Computed values

reaction Co(cyclo[CCHCHCHCH])(CO)2* → Co(CO)2* + cyclo[CCHCHCHCH]* on Co/Si-terminated CoSi(100) by harmonic transition-state theory on r2SCAN+rVV10//rev-vdW-DF2 (remark: the same calculation in rev-vdW-DF2 missed its lab check on barriers; the energy of spin polarization is rev-vdW-DF2's; the barrier may be far too high, as the path may not begin at the reactant's lowest pose; only an estimate, as no saddle converged; the slab's lower magnetic state isn't used) → log10 of the forward rate constant in s⁻¹ (200 °C) 2.4, log10 of the forward rate constant in s⁻¹ (300 °C) 4.5, log10 of the forward rate constant in s⁻¹ (400 °C) 5.9
reaction Rh(Me-amd)(CO)2* → Rh(CH3NC(CH3)NCH2)(CO)2* + H* on Al/Rh-terminated RhAl(110), Me-amd: N,N'-dimethylacetamidinate by r2SCAN+rVV10//rev-vdW-DF2 (remark: this method puts whole depositions too far uphill) → reaction energy (each species adsorbed separately) -0.25 eV
single gas-phase pair of neutral Cd and Ir atoms, sign convention: + for a positive Ir end, state: lowest found by scalar-relativistic r2SCAN → dipole moment (0.4 Å apart) 0.58 D, dipole moment (0.45 Å apart) 1.10 D, dipole moment (0.5 Å apart) 1.74 D, dipole moment (0.6 Å apart) 0.61 D, dipole moment (0.7 Å apart) 1.39 D, dipole moment (0.8 Å apart) 1.49 D
OH/H-terminated Si(100)-(2×1) (one of each per dimer, all OH on the same side of the dimer row), C atom (in C2H4O2; bonded to 3 H and C) of reacted acetic acid (inserted into a surface Si-Si bond), surface concentration Γ = 0.85 nm⁻² by HSE06 ΔSCF on r2SCAN+rVV10 geometries (remark: not checked against measurements; other products may be lower) → core-level C 1s binding-energy shift (relative to C bonded to 3 H and C in gaseous AcOH) -2.00 eV
beta-Ga2O3, Pb-on-Ga substitution (Pb_Ga), Wyckoff position 4i, 6-fold coordinated by O, average bond length 2.00 Å by r2SCAN with HSE06 band edges (remark: this method missed its lab check) → highest stable charge 1 e, lowest stable charge -1 e
2H-WSe2, Cl in an interstitial position (Cl_i) by DD-RSH-CAM → distance from the Cl atom to its nearest neighbour, Se (charge +1) 2.24 Å, distance from the Cl atom to its nearest neighbour, Se (charge -1) 2.71 Å
amorphous InGaZnO4 with a low mass density of 4.75 g cm⁻³, O atom (bonded to 2 In and 1 Ga at 1.82 to 2.17 Å), quenched structure 5, no defects by HSE06 on r2SCAN geometries (remark: such values missed their lab check; a learned potential made the glass) → quadrupole coupling C_Q of ¹⁷O 5.14 MHz
layered hexagonal (held flat) GaN with Nd on 4.17% of the cation sites, stress-free, one quasi-random Ga46Nd2N48 cell by HSE06 on r2SCAN+rVV10 geometries (remark: not checked against measurements; 4f levels left out) → highest filled level relative to the wurtzite phase's (aligned at the anions) 0.57 eV, lowest empty level relative to the wurtzite phase's (aligned at the anions) -0.07 eV
O vacancy near the SiO2/4H-SiC(1-100) interface, 2.6 Å from interface 2 in a-SiO2, coordinated by 2 Si by HSE06 (remark: one site in one model) → net spin moment (charge state +1) 1 μB, shortest distance across the vacancy, Si-Si (charge state +1) 3.03 Å, largest Hirshfeld spin of one atom, on Si (charge state +1) 0.30 μB
rutile (TiO2), Pd-on-Ti substitution (Pd_Ti) by DD-RSH-CAM → distance from the Pd atom to its nearest neighbour, O (charge 0) 1.98 Å, displacement of the Pd atom from the lattice site (charge 0) 0.00 Å, distance from the Pd atom to its nearest neighbour, O (charge -1) 2.02 Å, displacement of the Pd atom from the lattice site (charge -1) 0.00 Å, distance from the Pd atom to its nearest neighbour, O (charge -2) 2.12 Å, displacement of the Pd atom from the lattice site (charge -2) 0.00 Å
W [#229], under uniaxial compression along [100], all other stress components relaxed by r2SCAN → transverse strain (along [010], at 10.9% compressive strain) 4.0 %, transverse strain (along [010], at 12% compressive strain) 4.8 %, transverse strain (along [010], at 14% compressive strain) 7.1 %
Fe [#229], tensile loading in the [111] direction, uniaxial stress state by RPBE (remark: functionals differ widely for this metal; past the first instability in PBEsol) → true tensile stress (at 25% tensile strain) 24.3 GPa, true tensile stress (at 27.5% tensile strain) 24.6 GPa, true tensile stress (at 30% tensile strain) 24.6 GPa, true tensile stress (at 32.5% tensile strain) 24.4 GPa, true tensile stress (at 35% tensile strain) 24.1 GPa, true tensile stress (at 37.5% tensile strain) 23.6 GPa